Simulation summary

DFT (r2SCAN) run on monolayer NbOCl2 (NbOI2 type), ε_xx = ε_yy = -2%, geometry optimized from a polar structure (remark: not checked against measurements) finished: lattice parameter along the M–O–M chain direction = 3.803 Å, lattice constant along the halogen-bridged axis = 6.578 Å, thickness measured from the bottom atomic plane to the top atomic plane = 3.93 Å, dimerization, long minus short halogen-bridged metal–metal distance = 0.781 Å, in-plane polarization P_2D = 62 pC/m, effective charge per metal atom averaged over the polar displacement = 10.4 e